| formula | space group | system | theory | remark | theoretical band gap [eV] | experiment |
|---|---|---|---|---|---|---|
| NiZr$_2$S$_4$ | Cm, No. 8 | -4.5% [010] uniaxial strain | HSE06 | - | 0.42 | - |
| Ge3Cl2Br4 | P-3m1 | +2.4% biaxial strain in the (0001) plane | LDA | - | 2.00 | - |
| Ge$_5$S$_6$ | R$\bar{3}$m, No. 166 | - | LDA | - | 0.00 | - |
| C7H8N4S | P21 | - | LAK | - | 2.95 | - |
| Au2HgSiS3Se | Cm | - | evGW0@r²SCAN | - | 1.09 | - |
| SiSb$_4$Se$_7$ | P$\bar{3}$m1, No. 164 | - | evGW@r²SCAN | doubtful | 0.26 | - |
| CuNb$_6$AsP | P$\bar{6}$, No. 174 | -1.2% equibiaxial strain in (0001) | r2SCAN | - | 0.00 | - |
| Ga$_6$IrBa | P4/mmm, No. 123 | - | HSE06 | - | 0.00 | - |
| ZnCaSrS$_3$ | Cmcm, No. 63 | in the BaCaZnS$_3$ lattice | HSE06 | - | 3.41 | - |
| Ga$_3$AlZn$_4$Ca$_2$ | C222, No. 21 | - | HSEsol | - | 0.00 | - |
| Na3VTe4 | P-43m | - | PBEsol | - | 1.00 | - |
| Pt$_9$Nb$_2$Mg | P4/mmm, No. 123 | - | PBEsol | - | 0.00 | - |
| Ga$_4$B$_3$N$_6$Sb | R3m, No. 160 | - | MGGAC | - | 0.00 | - |
| Sr2SnTe3 | P-3m1 | - | r2SCAN | - | 1.65 | - |
| PbBa$_2$S$_3$ | P$\bar{3}$m1, No. 164 | P3m1 ordered phase, 33% dissimilar pairs | r2SCAN | - | 2.42 | - |
| NbF4 | I4/mmm | +2% biaxial strain in the (001) plane | HISS | - | 0.00 | - |
| HgCl2 | Pnma | +3% biaxial strain in the (100) plane | GW (G₀W₀@PBE) | - | 5.33 | unstrained HgCl2 (Pnma): band gap 4.4 eV |
| manganese monoboride | Cmcm, No. 63 | +1% equibiaxial strain in (001) | HISS | - | 0.00 | unstrained MnB (Pnma): band gap 0 eV (a metal, no gap) |
| BiYO$_2$Te | P2$_1$/m, No. 11 | in the LaBiO$_2$Te lattice | PBEsol | - | 1.21 | - |
| hexagonal tungsten disilicide | P6$_2$22, No. 180 | -1% [0001] uniaxial strain | WC | - | 0.00 | WSi2 (hexagonal, P6222): band gap 0.4 eV (film, thermal gap from intrinsic region above 800 K, metastable phase, sheet resistivity vs temperature) |
| CaSrO$_2$ | R$\bar{3}$m, No. 166 | - | TASK | - | 5.04 | - |
| Al$_3$AuIn$_3$Ge$_2$ | P$\bar{6}$2m, No. 189 | - | MS-PBEl | - | 0.00 | - |
| potassium manganese chloride | Pm$\bar{3}$m, No. 221 | -1% equibiaxial strain in (111) | HSE06 | - | 5.42 | - |
| Rb$_2$AsGeH | P2$_1$/m, No. 11 | - | HSE12 | - | 1.10 | - |